Simulation summary

formula & symmetry & method & result \\
\hline
Ba$_2$Zn(PO$_4$)$_2$ & C2/m & DFT-HSE06 & HSE06 bulk modulus 63.3 GPa; elastic shear modulus μ at the HSE06 level 23 GPa; E (HSE06) 62 GPa \\
SrNi2Ge2 & I4/mmm & DFT-r2SCAN & density 6.53 g cm⁻³; signed distance to the hull of all other phases (positive above) -16 meV atom⁻¹; E$_{coh}$ per atom 4.28 eV per atom; density of states at the Fermi level 0.59 per eV per atom \\